First-principles data

* ZrAgGa2 [P4/mmm]: DFT (PBEsol) E_form -0.45 eV/atom
* V4CrNi [P4/mmm]: optB86b-vdW density of electronic states g(E) within roughly 0.2 eV on either side of the Fermi level 1.281 states/eV per atom
* NaKSe [P4/nmm]: rMS-RPBEl theoretical band-gap energy 1.92 eV
* ordered CdSe0.25Te0.75 [Pm], -1.5% biaxial strain parallel to (001), zero out-of-plane strain: DFT (r2SCAN) (remark: without LO-TO splitting) ω_max(Γ) 182 cm⁻¹
* K4InI3Br2 [C2/m], +2% uniaxial strain along [010]: DD-r²SCANH theoretical band-gap energy 4.70 eV
* ordered Ag2ZnIn0.5Ga0.5 [Cmmm]: DFT (PBEsol) bulk modulus 96 GPa
* MnFeAl2 [P4/mmm]: MACE-MPA-0 (machine-learned potential) bulk modulus 123 GPa
* CaAu2Si [R-3m], at the lattice parameters of CaCu2Si: HSE12s theoretical band-gap energy 0.00 eV
* Na2AsPS4 [P1]: DFT (LDA) bulk modulus 24 GPa
* ordered PbSe0.5S0.25Te0.25 [Cmmm]: SevenNet-l3i5 (machine-learned potential) E_form -0.52 eV/atom
* ordered LiTe0.5S1.5 [Cc]: DFT (PBEsol) lowest zone-centre optic mode frequency (negative when imaginary) 77.25 cm⁻¹, one-third of the trace of the high-frequency dielectric tensor 10.30, n_avg (long-wavelength limit, mean over directions) 3.209
* BeHg4S4Te [R3m]: DFT (r2SCAN) average volume per atom 25.3 Å3/atom